Calculated properties

Q: What does r2SCAN meta-GGA give for Tl6TeO12 (R-3)?
A: The TDDFT absorption depth at 30.4 nm is 10.1 nm, the TDDFT absorption depth at 58.4 nm is 9.0 nm, the reflectance at a wavelength of 30.4 nm from time-dependent density functional theory is 1.51 %, the reflectance at a wavelength of 58.4 nm from time-dependent density functional theory is 6.8 % and the ratio of the absorption depth at 30.4 nm to that at 58.4 nm is 1.12.